Calculated properties

clean TiN(100) surface, reaction Mo(CO)6 → Mo(CO)5* + CO* at a full inhibitor layer of trichloro(propyl)silane (bound by Si(nPr)Cl3 → SiC3H7Cl2* + Cl*; 1.7 per nm²), less one molecule per cell,, 1.78 nm² supercell / r2SCAN+rVV10 (remark: its electronic state is in doubt) / reacting Mo-C distance at the transition state 2.71 Å / reacting Mo-Ti distance at the transition state 3.68 Å / reacting C-Ti distance at the transition state 2.49 Å
hydroxylated wurtzite ZnO(0001), with 5.6 bridging OH per nm², reaction O-H* + Ru(EtCp)2 → O-Ru(EtCp)* + EtCpH (Ru(EtCp)2 = bis(ethylcyclopentadienyl)ruthenium) at a full inhibitor layer of (dimethylamino)trimethylsilane (bound by SiMe3(NMe2) + H* → SiC3H9* + C2H7N; 2.8 per nm²), 1.44 nm² cell, gas at 10 Pa / transition-state theory on r2SCAN+rVV10 (remark: not checked against measurements; from a constrained structure, not a true saddle; the final products' energy is unknown; the polar slab has an unscreened field; with estimated vibrations) / log10 of the net rate per site in s⁻¹, ignoring competing reactions (150 °C) -52.7 / log10 of the net rate per site in s⁻¹, ignoring competing reactions (250 °C) -42.9 / log10 of the net rate per site in s⁻¹, ignoring competing reactions (350 °C) -36.2
hydroxylated rutile SnO2(110), with 4.7 terminal OH and 4.7 bridging OH per nm², reaction O-H* + Ru(tmm)(CO)3 → O-Ru(CO)3(tmm·H)* (Ru(tmm)(CO)3 = tricarbonyl(trimethylenemethane)ruthenium) at a full inhibitor layer of (dimethylamino)trimethylsilane (bound by SiMe3(NMe2) + H* → SiC3H9* + C2H7N; 2.3 per nm²), 1.29 nm² cell, gas at 10 Pa / transition-state theory on r2SCAN+rVV10 (remark: not checked against measurements; from a constrained structure, not a true saddle; other bonds change too; sensitive to the slab's thickness; the final products' energy is unknown; with estimated vibrations) / log10 of the net rate per site in s⁻¹, ignoring competing reactions (150 °C) -36.2 / log10 of the net rate per site in s⁻¹, ignoring competing reactions (250 °C) -29.4 / log10 of the net rate per site in s⁻¹, ignoring competing reactions (350 °C) -24.8
Si0.5Ge0.5(100) surface in which each Si–Ge dimer has OH on Si and H on Ge, with the OH alternating between the two sides of the row, reaction MoOCl4 → MoOCl3* + Cl* (opening one of the surface's Si-Ge bonds), cell footprint 1.22 nm², gas pressure set to 10 Pa / transition-state theory on optB88-vdW//r2SCAN+rVV10 (remark: r2SCAN+rVV10 missed its lab check on sticking probabilities; a lower path may exist; an electron probably moves on adsorption; one random arrangement of the alloy; the saddle covers only part of the step; the saddle may be that of another motion; with estimated vibrations) / log10 of the rate constant of the reaction from the adsorbed state in s⁻¹ (250 °C) -1.3
pristine Ru(0001), reaction C2H5S* → C2H5* + S* at a full inhibitor layer of ethanethiol (bound by EtSH → C2H5S* + ½ H2; 6.3 per nm²), 1.57 nm² supercell / transition-state theory on optB88-vdW//r2SCAN+rVV10 (remark: r2SCAN+rVV10 missed its lab check on layers' densities and losses; its electronic state is in doubt; the loss may only thin the layer; the product can fall back, so it assumes a further step that takes 1 s; the products may lie far above their lowest places; with estimated vibrations) / log10 of the net rate per site in s⁻¹, ignoring competing reactions (150 °C) 0.2 / log10 of the net rate per site in s⁻¹, ignoring competing reactions (250 °C) 0.1 / log10 of the net rate per site in s⁻¹, ignoring competing reactions (350 °C) 0.0 / log10 of the net rate per site in s⁻¹, ignoring competing reactions (450 °C) 0.0
pristine amorphous Al2O3, reaction [C6H5N]H* + Ru(EtCp)2 → [C6H5N]Ru(EtCp)* + EtCpH (Ru(EtCp)2 = bis(ethylcyclopentadienyl)ruthenium) at a full inhibitor layer of aniline (bound by aniline → C6H6N* + H*; 2.7 per nm²), 1.11 nm² supercell / r2SCAN+rVV10 (remark: not checked against measurements; an unconfirmed saddle; one patch of a glass that a learned potential made) / transition-state energy (relative to the separated reactants) 2.63 eV / activation barrier (from the adsorbed state) 3.94 eV
amorphous Si3N4, surface groups: 4.3 NH2/nm² + 4.3 NH/nm², reaction [C8H18O3P]* + Ru(tmm)(CO)3 → [C8H18O3P]Ru(tmm)(CO)2* + CO (Ru(tmm)(CO)3 = tricarbonyl(trimethylenemethane)ruthenium) at a full inhibitor layer of octylphosphonic acid (bound by OctPO3H2 + NH2* → PC8H18O3* + NH3; 4.3 per nm²), less one molecule per cell,, 1.16 nm² supercell / r2SCAN+rVV10 (remark: not checked against measurements; a lower path may exist; a structure isn't fully relaxed; energies may be too low, as the slab itself rearranged; from a constrained structure, not a true saddle; its edge-sharing tetrahedra may be unusually reactive; one patch of a glass that a learned potential made; the reference layer relaxed to a lower form; the slab has a lower form) / transition-state energy (relative to the separated reactants) 4.46 eV / activation barrier (from the adsorbed state) 5.16 eV
chlorinated (-111) face of monoclinic-phase HfO2 with 2.3 singly coordinated and 6.9 bridging Cl ligands per nm², reaction Cl* + MoF6 → F* + MoF5Cl, 1.31 nm² supercell / ωB97M-V//r2SCAN+rVV10 (remark: not checked against measurements; includes the strain of a crowded layer) / reaction energy (from the separated reactants to the adsorbed products) -0.21 eV / reaction energy (from the separated reactants to the separated products) 0.19 eV / desorption energy of the gaseous product 0.40 eV
a-SiO2 (4.1 OH/nm²), reaction Mo(MeCp)(CO)2(NO) → Mo(MeCp)(CO)(NO)* + CO (Mo(MeCp)(CO)2(NO) = dicarbonyl(methylcyclopentadienyl)(nitrosyl)molybdenum) at a full inhibitor layer of (dimethylamino)trimethylsilane (bound by SiMe3(NMe2) + H* → SiC3H9* + C2H7N; 2.8 per nm²), less one molecule per cell,, cell footprint 1.45 nm², gas pressure set to 10 Pa / transition-state theory on optB88-vdW//r2SCAN+rVV10 (remark: not checked against measurements; an unconfirmed saddle; one patch of a glass that a learned potential made; the slab has a lower form; with estimated vibrations) / log10 of the net rate per site in s⁻¹, ignoring competing reactions (150 °C) -11.8 / log10 of the net rate per site in s⁻¹, ignoring competing reactions (250 °C) -10.0 / log10 of the net rate per site in s⁻¹, ignoring competing reactions (350 °C) -8.7
pristine Pt(111), reaction C2H3O2* → CH3* + CO2 at a full inhibitor layer of acetic acid (bound by AcOH → C2H3O2* + ½ H2; 7.2 per nm²), 1.67 nm² supercell / transition-state theory on optB88-vdW//r2SCAN+rVV10 (remark: r2SCAN+rVV10 missed its lab check on layers' densities and losses) / Arrhenius activation energy of desorption of the gaseous product (250 °C) 0.20 eV / log10 of the rate constant of desorption of the gaseous product in s⁻¹ (250 °C) 12.2
distorted bare cubic TaN(100) surface, reaction Ta(NMe2)5 → Ta(NMe2)4* + NMe2* (Ta(NMe2)5 = pentakis(dimethylamido)tantalum) at a full inhibitor layer of bis(dimethylamino)dimethylsilane (bound by SiMe2(NMe2)2 → SiC4H12N* + C2H6N*; 1.3 per nm²), less one molecule per cell,, 1.54 nm² supercell / r2SCAN+rVV10 (remark: not checked against measurements; its electronic state is in doubt; the ideal slab's distortion is peculiar to this cell) / reaction energy (from the separated reactants to the adsorbed products) -2.28 eV
pristine Cu(111), reaction Hf(NMe2)4 → Hf(NMe2)3* + NMe2* (Hf(NMe2)4 = tetrakis(dimethylamido)hafnium) at a full inhibitor layer of 1,3-diisopropylimidazol-2-ylidene (bound by IiPr → IiPr*; 1.3 per nm²), 1.48 nm² supercell / r2SCAN+rVV10 (remark: an unconfirmed saddle; the inhibitors move aside, over an unknown barrier) / reacting Hf-N distance at the transition state 4.49 Å / reacting Hf-Cu distance at the transition state 2.95 Å / reacting N-Cu distance at the transition state 1.91 Å
(0001) surface of wurtzite CoO bearing 5.7 bridging OH groups per square nanometre, representing cobalt native oxide, reaction O-[C3H9Si]* + HfCl4 → O-HfCl3* + [C3H9Si]Cl at a full inhibitor layer of (dimethylamino)trimethylsilane (bound by SiMe3(NMe2) + H* → SiC3H9* + C2H7N; 2.8 per nm²), less one molecule per cell,, 1.40 nm² supercell / r2SCAN+rVV10 (remark: not checked against measurements) / reaction energy (from the separated reactants to the adsorbed products) -1.86 eV / reaction energy (from the separated reactants to the separated products) -1.37 eV
pristine Mo(110), MoCl5 adsorbed on a full inhibitor layer of phenylphosphonic acid (bound by PhPO3H2 → PC6H6O3* + ½ H2; 2.0 per nm²), 1.54 nm² supercell / rev-vdW-DF2//r2SCAN+rVV10 (remark: not checked against measurements; the adsorbed precursor is ionized, so this holds only at about one per cell) / molecular adsorption energy (negative if bound) -2.30 eV
bare W(110), reaction Mo(PhEt)2 → C16H19Mo* + H* (by C-H scission; Mo(PhEt)2 = bis(ethylbenzene)molybdenum) at a full inhibitor layer of butanethiol (bound by BuSH → C4H9S* + ½ H2; 6.1 per nm²), 1.48 nm² cell, gas at 10 Pa / transition-state theory on rev-vdW-DF2//r2SCAN+rVV10 (remark: not checked against measurements; a structure isn't fully relaxed; from a constrained structure, not a true saddle; the final products' energy is unknown; the inhibitors move aside, over an unknown barrier; with estimated vibrations) / log10 of the net rate per site in s⁻¹, ignoring competing reactions (150 °C) -71.9 / log10 of the net rate per site in s⁻¹, ignoring competing reactions (250 °C) -58.7 / log10 of the net rate per site in s⁻¹, ignoring competing reactions (350 °C) -49.7
Ru(0001) surface covered by disordered RuO2 with 3.8 OH/nm² (Ru native-oxide model), reaction Ru(EtCp)2 → C14H17Ru* + H* (by C-H scission; Ru(EtCp)2 = bis(ethylcyclopentadienyl)ruthenium) at a full inhibitor layer of acetylacetone (enol) (bound by Hacac + OH* → C5H7O2* + H2O; 2.5 per nm²), less one molecule per cell,, 1.57 nm² supercell / r2SCAN+rVV10 (remark: one patch of a glass that a learned potential made) / reacting H-O distance at the transition state 1.17 Å / reacting C-H distance at the transition state 1.57 Å / reacting C-Ru distance at the transition state 2.14 Å
clean WC(0001) (W-terminated), tetrakis(ethylmethylamido)hafnium adsorbed, 0.88 nm² supercell / RPBE//r2SCAN+rVV10 (remark: not checked against measurements; a lower, reacted state exists; crowded by its periodic images) / molecular adsorption energy (negative if bound) 0.35 eV
Si(100)-2×1 fully covered by H–Si–Si–OH dimers with the same orientation along the row, reaction O-[C3H9Si]* + MoCl5 → O-MoCl4* + [C3H9Si]Cl at a full inhibitor layer of (dimethylamino)trimethylsilane (bound by SiMe3(NMe2) + H* → SiC3H9* + C2H7N; 3.4 per nm²), cell footprint 1.18 nm², gas pressure set to 10 Pa / transition-state theory on HSE06-D3(BJ)//r2SCAN+rVV10 (remark: not checked against measurements; an electron may have moved between the precursor and the surface; from a constrained structure, not a true saddle; its electronic state is in doubt; with estimated vibrations) / log10 of the rate constant of the reaction from the adsorbed state in s⁻¹ (400 °C) -21.2
amorphous Si2N2O (1.7 NH2/nm², 3.4 OH/nm², 3.4 NH/nm²), reaction N-H* + Ru(dmbd)(CO)3 → N-Ru(CO)3(dmbd·H)* (Ru(dmbd)(CO)3 = tricarbonyl(2,3-dimethylbutadiene)ruthenium), 1.18 nm² supercell / optB88-vdW//r2SCAN+rVV10 (remark: r2SCAN+rVV10 missed its lab check on barriers; a lower path may exist; its edge-sharing tetrahedra may be unusually reactive; one patch of a glass that a learned potential made; the slab has a lower form) / activation barrier (from the adsorbed state) 1.98 eV / transition-state energy (relative to the separated reactants) 0.99 eV
a-WO3 with 4.1 OH/nm² (W native oxide model), MoCl5 adsorbed on a full inhibitor layer of ethanol (bound by EtOH + OH* → C2H5O* + H2O; 3.4 per nm²), cell footprint 1.46 nm², gas pressure set to 10 Pa / transition-state theory on r2SCAN+rVV10 (remark: not checked against measurements; one patch of a glass that a learned potential made; with estimated vibrations) / log10 of the equilibrium fractional coverage by the intact molecule, ignoring reactions (400 °C) -5.8
amorphous MoO3 with 4.1 OH/nm² (model of the native oxide on Mo), tricarbonyl(trimethylenemethane)ruthenium adsorbed on a full inhibitor layer of bis(dimethylamino)dimethylsilane (bound by SiMe2(NMe2)2 + H* → SiC4H12N* + C2H7N; 2.0 per nm²), cell footprint 1.46 nm², gas pressure set to 10 Pa / transition-state theory on r2SCAN+rVV10 (remark: not checked against measurements; one patch of a glass that a learned potential made; with estimated vibrations) / log10 of the equilibrium fractional coverage by the intact molecule, ignoring reactions (250 °C) -9.1
AlN(0001), with NH2 on three in four of the top Al atoms and NH3 on the rest, carrying the product of N-H* + MoO2(acac)2 → N-MoO(OH)(acac)2*, reaction MoO(OH)(acac)2* + H2 → MoHO(OH)(acac)* + Hacac, 1.00 nm² supercell / ωB97M-V//r2SCAN+rVV10 (remark: not checked against measurements; the polar slab has an unscreened field; the precursor's own reaction is doubtful) / reaction energy (from the separated reactants to the adsorbed products) -0.26 eV / reaction energy (from the separated reactants to the separated products) 0.80 eV / desorption energy of the gaseous product 1.06 eV